{"compound": "GaPS₂Se₂", "space_group": "C2, #5", "method": "WC", "conduction-band effective mass [m0]": 0.62}
{"compound": "Ba₃O₂P₂Se₆", "space_group": "P-3m1, #164", "method": "r²SCAN", "conduction-band effective mass [m0]": 0.41}
{"compound": "Mg₄S₂SeTe", "space_group": "Pm, #6", "method": "PBEsol", "conduction-band effective mass [m0]": 0.22}
{"compound": "Ge₂NbO₆Sc", "space_group": "Amm2, #38", "method": "LDA", "remark": "doubtful", "conduction-band effective mass [m0]": 0.55}
{"compound": "Mo₃O₁₂W", "space_group": "Pm, #6", "method": "HISS", "remark": "doubtful", "conduction-band effective mass [m0]": 0.45}
{"compound": "NaScCdCl6", "space_group": "P3", "method": "MGGAC", "conduction-band effective mass [m0]": 2.26}
{"compound": "MgBeSn2P4", "space_group": "I-4", "method": "PBEsol", "remark": "doubtful", "conduction-band effective mass [m0]": 0.25}
{"compound": "CaILiTe", "space_group": "R3m, #160", "method": "r²SCAN", "remark": "doubtful", "conduction-band effective mass [m0]": 0.82}
{"compound": "MgSe₂Zr", "space_group": "P6₃/mmc, #194", "method": "PBEsol", "conduction-band effective mass [m0]": 0.57}
{"compound": "AsCaMgSbSr", "space_group": "Cmc2₁, #36", "method": "PBEsol", "conduction-band effective mass [m0]": 0.28}
{"compound": "Mg₇Se₂Te₅", "space_group": "R3m, #160", "method": "r²SCAN", "conduction-band effective mass [m0]": 0.25}
{"compound": "IORb₃", "space_group": "Pm-3m, #221", "method": "revTPSS", "conduction-band effective mass [m0]": 0.31}
{"compound": "AlBLi₂Se₄", "space_group": "I-4, #82", "method": "r²SCAN", "conduction-band effective mass [m0]": 0.42}
{"compound": "Bi₃SbSe₂Te₄", "space_group": "R3m, #160", "method": "vdW-DF3-opt1", "conduction-band effective mass [m0]": 0.13}
{"compound": "AlAsIn₄P₄", "space_group": "Imm2, #44", "method": "PBEsol", "conduction-band effective mass [m0]": 0.07}
{"compound": "Pb5S2Se3", "space_group": "R-3m", "method": "HSE06", "remark": "doubtful", "conduction-band effective mass [m0]": 0.15}
{"compound": "Al₄CO₃S", "space_group": "Cmc2₁, #36", "method": "PBEsol", "conduction-band effective mass [m0]": 0.33}
{"compound": "GeH₆Na₂Si", "space_group": "Pm, #6", "method": "PBEsol+D3", "remark": "doubtful", "conduction-band effective mass [m0]": 0.44}
{"compound": "AgInTe2O8", "space_group": "C2/m", "method": "r²SCAN", "conduction-band effective mass [m0]": 0.40}
{"compound": "Al₄As₂PSb", "space_group": "Pmm2, #25", "method": "HSE06", "conduction-band effective mass [m0]": 0.28}
{"compound": "Al₃In₂P₄Sb", "space_group": "R3m, #160", "method": "LDA", "remark": "doubtful", "conduction-band effective mass [m0]": 0.36}
{"compound": "LaNbO₆Sr₂", "space_group": "C2/m, #12", "method": "PBEsol", "remark": "doubtful", "conduction-band effective mass [m0]": 0.87}
{"compound": "AsBe₄Na₄P₃", "space_group": "I4mm, #107", "method": "AM05", "conduction-band effective mass [m0]": 0.42}
{"compound": "Ca₂O₇Sn₂Sr", "space_group": "I4/mmm, #139", "method": "BEEF-vdW", "conduction-band effective mass [m0]": 0.34}